{"formula": "4H-SiC", "sg": "P6_3mc", "case": "Ti–C complex (Ti_Si–C_i), polytype 4H, defect charge -2, positions: Si (4-fold C coordination, 1.88-1.89 Å) and C (4-fold Si coordination, 1.88-1.90 Å)", "xc": "r²SCAN", "remark": "such values missed their lab check", "C 1s initial-state CLS (binding-energy scale, perfect-crystal reference) of one atom at a distance of 3.1 Å from the defect centre [eV]": -1.07, "C 1s initial-state CLS (binding-energy scale, perfect-crystal reference) of one atom at a distance of 3.6 Å from the defect centre [eV]": -1.01, "C 1s initial-state CLS (binding-energy scale, perfect-crystal reference) of one atom at a distance of 3.9 Å from the defect centre [eV]": -0.63}